DFT results

| formula | symmetry | system | theory | remark | result | observed |
|---|---|---|---|---|---|---|
| BST50 (BaSrTi2O6) | Fm-3m | - | revPBE | - | computed VBM–CBM gap 1.84 eV | Ba0.5Sr0.5TiO3 (alloy, Pm-3m): optical gap 3.96 eV (film) |
| tetragonal bismuth oxybromide | P4/nmm | - | rVV10 | - | unit-cell parameter a 3.985 angstrom; c lattice constant 8.214 angstrom | a = 3.915, c = 8.076 Å (tetragonal) |
| Hg2Cd2S3Se (11-20) surface | P3m1 | d_slab = 10.7 Å | GGA-PBE | - | ionisation energy 5.61 eV | - |
| KO3Br | R3m | - | PBEsol+D3 | - | computed VBM–CBM gap 3.66 eV | - |
| Sn2TiSiO8 | P3m1 | - | GGA-PBEsol | doubtful: the cell and its end members may not have kept one structure | mixing energy relative to TiSi3O8 and TiSn3O8 in the P3m1 structure 8.132 meV per atom | - |
| ferroelectric orthorhombic hafnium oxide (100) surface | - | d_slab = 10.4 Å | r²SCAN | doubtful: a label or description may not fit the structure that was computed | computed lowest direct bandgap 4.644 eV | bulk HfO2 (phase not stated): smallest direct gap 5.9 eV |
| fluorite-type cobalt disilicide | Fm-3m | - | LDA | - | DOS near E_F (about ±0.2 eV) 0.353 states/eV per atom; mean magnitude of the group velocity on the Fermi surface 7.377 10⁵ m/s | - |
| ordered Ga0.2Al0.8N | C2/m | - | SevenNet-0 (machine-learned potential) | - | lowest zone-center optical phonon frequency (negative if imaginary) 194.6 cm-1 | - |